GLLB-SC run on SnZrO3 (Amm2) finished: calculated minimum direct energy gap = 4.090 eV
PET-OMAD-S (machine-learned potential) run on tetragonal Al1 Nb2 Rh2 Sb1 (I-42d, tetragonal) finished: V/N = 18 A^3/atom
BLYP run on trigonal Cl6 Mg1 Na1 Sb1 (P312, trigonal) (remark: doubtful) finished: hole effective mass (harmonic mean over directions) = 2.781 m_0
DFT-HSE06 run on tetragonal B1 Mn1 W1 (P4/mbm, tetragonal), lattice parameters set to MoWB values finished: net magnetization = 1.3 Bohr magnetons per atom
DFT (LDA) run on trigonal Al2 Co2 Ni1 Ru1 (P3m1, trigonal) finished: DOS near EF (about ±0.2 eV) = 1.011 states/eV per atom, degree of spin polarisation around EF = 10.06 %, maximum atom-resolved spin moment = 0.397 μB
DFT-r2SCAN run on SrAuBi (P63/mmc) finished: bulk modulus = 47 GPa
TPSS run on Ba2SrTi3O9 (Cm) (remark: doubtful) finished: hole effective mass (harmonic mean over directions) = 1.189 m_0
DFT-PBEsol run on tetragonal As1 S1 U1 (P4/nmm, tetragonal) finished: DOS near EF (about ±0.2 eV) = 1.641 states/eV per atom, degree of spin polarisation around EF = 76.53 %, maximum atom-resolved spin moment = 1.869 μB [experiment: ordered moment = 1.14 μB (for U, neutron diffraction)]
rVV10 run on trigonal S1 Zn1 (P3m1, trigonal) finished: calculated minimum direct energy gap = 1.768 eV [experiment: S1 Zn1 (sphalerite, F-43m): band gap = 3.6 eV]
DFT-PBEsol run on Ti3Rh6SnPb2 (Immm) finished: V/N = 16 A^3/atom
DFT-r2SCAN run on rhombohedral Al4 Ni1 Si2 Y1 (R-3m, rhombohedral) finished: calculated band gap = 0.0 eV
DFT-PBEsol run on Au4Ga3P3 (P3m1) finished: DOS near EF (about ±0.2 eV) = 0.335 states/eV per atom
SG4 run on monoclinic Se4 Sn2 Te2 Ti1 (C2/m, monoclinic) finished: DOS near EF (about ±0.2 eV) = 0.568 states/eV per atom
DFT-PBEsol run on monoclinic Mo3 Nb2 Ta1 (P2/m, monoclinic), (001) in-plane biaxial strain of -1% finished: DOS near EF (about ±0.2 eV) = 0.623 states/eV per atom, strain energy = 3.012 meV atom⁻¹, ⟨σ∥⟩ (tension positive) = -2.661 GPa
DFT-r2SCAN run on trigonal Cu2 Ru1 (P-3m1, trigonal) finished: V/N = 12 A^3/atom
DFT-r2SCAN run on trigonal Al1 Mg2 Y3 (P-3m1, trigonal) finished: V/N = 26 A^3/atom
DFT-r2SCAN run on trigonal Al1 Co3 Mn2 (P-3m1, trigonal) (remark: doubtful: it includes the strain energy of another functional's geometry) finished: formation enthalpy = -0.3 eV/atom
DFT-HSE06 run on PrAuAl3 (I4mm) finished: net magnetization = 0.4 Bohr magnetons per atom
MACE-MPA-0 (machine-learned potential) run on tetragonal Ag4 La1 O4 Y3 (I4mm, tetragonal), (100) in-plane biaxial strain of -1% finished: strain energy = 1.882 meV atom⁻¹, ⟨σ∥⟩ (tension positive) = -1.582 GPa
DFT-r2SCAN run on CsKSeF6 (P312) finished: V/N = 22 A^3/atom
vdW-DF3-opt2 run on monoclinic Ge2 S2 Se1 Te1 (Pm, monoclinic), (100) in-plane biaxial strain of +1.5% finished: calculated band gap = 0.0 eV
LAK run on orthorhombic Co3 Pt5 (Cmmm, orthorhombic), ferromagnetic (remark: doubtful: it includes the strain energy of another functional's geometry) finished: formation enthalpy = -0.2 eV/atom
r2SCAN+D3(BJ) run on Ta2Mo2S7Te (P3m1) finished: DOS near EF (about ±0.4 eV) = 0.348 states/eV per atom
SOGGA run on Ag5PO4F2 (Amm2), +3% uniaxial strain along [100], other dimensions held finished: strain energy = 4.457 meV atom⁻¹, uniaxial stress (tension positive) = 3.888 GPa
DFT-r2SCAN run on rhombohedral Co2 Mg4 Ni1 Zn1 (R-3m, rhombohedral) finished: elastic constant C13 = 21.04 GPa, elastic constant C33 = 160.8 GPa, elastic constant C44 = 40.83 GPa, maximum atom-resolved spin moment = 1.656 μB, Poisson's ratio from the Hill-averaged bulk and shear moduli = 0.227, longitudinal wave velocity of the polycrystalline aggregate = 5.258 km/s
DFT-PBEsol run on MoSi2-type Ti2Pd (I4/mmm, tetragonal), uniaxial strain ε = +1% along [001] finished: DOS near EF (about ±0.2 eV) = 0.635 states/eV per atom, mean magnitude of the group velocity on the Fermi surface = 4.162 10⁵ m/s, strain energy = 0.371 meV atom⁻¹, uniaxial stress (tension positive) = 0.814 GPa
r2SCAN-L run on cubic Ba1 Mo1 Se3 (Pm-3m, cubic) finished: DOS near EF (about ±0.2 eV) = 0.757 states/eV per atom
MS2 run on pyrite TiO2 finished: onset energy of strong light absorption (abs. coeff. 10/μm) = 2.571 eV, R(589 nm) = 30.44 %, n at 589 nm = 3.461, extinction coefficient at 589 nm = 0.006, n at 193 nm = 2.207, extinction coefficient at 193 nm = 1.822 [experiment: TiO2 (phase not stated): refractive index = 2.9 (at 488 nm, 298 K)]
LAK run on rhombohedral Ga4 Pd3 Pt1 (R3, rhombohedral) finished: DOS near EF (about ±0.2 eV) = 0.230 states/eV per atom
RPA@r2SCAN run on Ru2CoNiAl4 (P4/mmm), P4/mmm order with 33% unlike pairs finished: configurational energy relative to the ordered P4/mmm structure containing 100% unlike pairs = 29.43 meV atom⁻¹
DFT-r2SCAN run on tetragonal Cu1 Ga2 Y1 Zn1 (I4mm, tetragonal) finished: DOS near EF (about ±0.2 eV) = 0.354 states/eV per atom
DFT-r2SCAN run on monoclinic Al1 As1 B3 P3 (Cm, monoclinic) finished: unit-cell parameter a = 12.75 angstrom, b lattice parameter = 3.387 angstrom, unit-cell parameter c = 5.948 angstrom, density ρ = 3.294 g/cc, ⟨dNN⟩ = 2.045 angstrom, conventional-cell β = 116.9 deg